AlN, yttrium incorporated on the aluminum sublattice, charge 0 by r2SCAN meta-GGA (remark: such values missed their lab check) => initial-state N 1s core-level binding energy shift relative to the pristine crystal, averaged over 3 atoms at 2.2 Å from the defect center (lower value of 2 inequivalent site types at that distance) -0.49 eV, N 1s BE(defective) − BE(pristine), initial state only, single atom, higher-valued of 2 kinds of site at 2.2 Å from the defect centre -0.27 eV, initial-state ΔBE(N 1s) vs. defect-free crystal (single atom at r = 2.9 Å from defect center) 0.46 eV, N 1s binding-energy shift from the defect-free crystal in the initial-state approximation (average of 2 atoms 3.6 Å from the defect center) 0.16 eV
beta-Si3N4 (P63/m, No. 176), boron–carbon complex (B_{Si}–C_{N}), charge +2, on the N site with 3 Si at 1.73 Å by r2SCAN meta-GGA (remark: such values missed their lab check) => initial-state ΔBE(N 1s) vs. defect-free crystal (single atom at r = 1.9 Å from defect center) 1.74 eV, initial-state ΔBE(N 1s) vs. defect-free crystal (single atom at r = 2.0 Å from defect center) 1.39 eV, initial-state ΔBE(N 1s) vs. defect-free crystal (single atom at r = 2.2 Å from defect center) 3.60 eV, initial-state ΔBE(N 1s) vs. defect-free crystal (single atom at r = 2.3 Å from defect center) 1.11 eV, initial-state ΔBE(Si 2p) vs. defect-free crystal (single atom at r = 2.5 Å from defect center) 0.89 eV, initial-state ΔBE(Si 2p) vs. defect-free crystal (single atom at r = 2.7 Å from defect center) 0.79 eV
GaN, interstitial fluorine, charge +1 by r2SCAN meta-GGA (remark: such values missed their lab check) => N 1s binding-energy shift from the defect-free crystal in the initial-state approximation (average of 2 atoms 3.3 Å from the defect center) 0.48 eV, initial-state ΔBE(N 1s) vs. defect-free crystal (single atom at r = 4.3 Å from defect center) 0.61 eV